Crystal  Symmetry  System  Theory  Typical nearest-neighbor distance d(Ag–Ag) [Å]  Typical shortest Ag–Cu distance for each Ag atom [Å]  Typical nearest-neighbor distance d(Cu–Cu) [Å]
copper  Fm-3m, no. 225  random substitution of copper by silver, defect-to-lattice-site ratio 12.0:100  GGA-PBEsol  2.69  2.56  2.48